Compound	Space group	Functional	Elastic modulus C<sub>44</sub> [GPa]	ν<sub>VRH</sub>	Polycrystalline P-wave velocity [km s⁻¹]	v<sub>t</sub> (polycrystal) [km s⁻¹]	θ<sub>D</sub> from elastic constants [K]
CdHg<sub>2</sub>Zn<sub>2</sub>Se<sub>5</sub>	No. 160	DFT (PBEsol)	15.64	0.353	3.446	1.641	185.4